Computed values

With GGA-PBEsol, we obtain for rhombohedral Ba₂SrRu₃O₉ (space group R3̄m, rhombohedral) (pressurized to 6 GPa) an atomic volume of 12.6 Å³/atom.
Calculations on a 2D sheet of GaB₃N₂P₂ (-2% in-plane uniaxial strain perpendicular to the shortest lattice vector) with vdW-DF3-opt2 (remark: doubtful: the cell may not be fully relaxed) yield an ionisation energy of 5.43 eV.
Calculations on rhombohedral LiNbO₃ (space group R3c, rhombohedral) with LDA (remark: doubtful) yield a harmonic mean of the directional hole effective masses of 1.840 m0.
With vdW-DF2, we obtain for tetragonal CeTeF (space group P4/nmm, tetragonal) an atomic volume of 25.2 Å³/atom.